First-principles data

We ran rVV10 on CoTeBr (space group R3m) (remark: doubtful) and found that its m_h* (harmonic average over directions) is 1.699 m_e.